Computed values

Within MACE-MPA-0 (machine-learned potential), TaV$_2$ Laves phase (Fd-3m, #227) (+1% uniaxial strain along [001]) is found to have a lowest Γ-point phonon frequency excluding acoustic modes (imaginary reported as negative) of 129.6 cm⁻¹. Within DFT-PBE, CoNi$_2$Cu (P2/m, #10) (-2.4% biaxial strain in the (010) plane) is found to have a computed band-gap energy of 0.00 eV.